Calculations on a two-dimensional crystal of niobium molybdenum telluride NbMoTe4 (+1% in-plane biaxial strain) with CHGNet 0.3.0 (machine-learned potential) yield an energy relative to the unstrained cell of 1.773 meV/atom and a mean in-plane stress, positive in tension of 0.730 N/m.
Calculations on wurtzite cadmium monosulfide [P63mc, #186] ((0001) plane strained biaxially by -1%) with DFT (PBE) yield an energy relative to the unstrained cell of 1.525 meV/atom and a mean in-plane stress, positive in tension of -0.920 GPa.
Calculations on GaAl2PAs2 [I-4m2] (+1% biaxial strain in the (001) plane) with r2SCAN meta-GGA yield an energy relative to the unstrained cell of 1.700 meV/atom and a mean in-plane stress, positive in tension of 1.252 GPa.
Calculations on tetragonal Fe-Co-Ni compound Fe3Co2Ni [P4/mmm, #123] ([001] axis strained uniaxially by +2%) with EAM (force field) yield an energy relative to the unstrained cell of 0.806 meV/atom and a uniaxial stress, positive in tension of 1.114 GPa.
With PET-OMAD-S (machine-learned potential), we obtain for trigonal ordered Ge0.75Si0.25 [P3m1, #156] ([11-20] axis strained uniaxially by +2.4%) an energy relative to the unstrained cell of 4.175 meV/atom and a uniaxial stress, positive in tension of 2.518 GPa.
Calculations on a sheet of Ge2MoCrTe6 (+2% biaxial strain in its plane) with PET-OMat-S (machine-learned potential) yield an energy relative to the unstrained cell of 6.095 meV/atom and a mean in-plane stress, positive in tension of 1.134 N/m.
Calculations on rhombohedral ordered Ge0.6Si0.4 [R-3m, #166] ((0001) plane strained biaxially by +1.2%) with PET-OMAD-S (machine-learned potential) yield an energy relative to the unstrained cell of 3.110 meV/atom and a mean in-plane stress, positive in tension of 1.903 GPa.
With DFT-LDA, we obtain for rhombohedral cadmium zinc tin oxide CdZnSn2O6 [R3, #146] ((10-10) plane strained biaxially by +0.75%) an energy relative to the unstrained cell of 0.778 meV/atom and a mean in-plane stress, positive in tension of 1.663 GPa.
With DFT (PBEsol), we obtain for cubic thallium fluorosilicate (Tl2SiF6) [Fm-3m, #225] ((111) plane strained biaxially by -1%) an energy relative to the unstrained cell of 0.351 meV/atom and a mean in-plane stress, positive in tension of -0.277 GPa.
With DFT (PBE), we obtain for monoclinic Ge2SiN4 [Cc, #9] (sheared by +2.4% between the [100] and [010] axes) an energy relative to the unstrained cell of 3.182 meV/atom and a shear stress of 3.866 GPa.
With MACE-MPA-0 (machine-learned potential), we obtain for In2O3 [Pbca] (+1.5% shear strain between [100] and [001]) an energy relative to the unstrained cell of 0.643 meV/atom and a shear stress of 1.057 GPa.
With r2SCAN meta-GGA, we obtain for orthorhombic ordered Ge0.375Si0.625 [Amm2, #38] ([010] axis strained uniaxially by -2.4%) an energy relative to the unstrained cell of 6.368 meV/atom and a uniaxial stress, positive in tension of -4.085 GPa.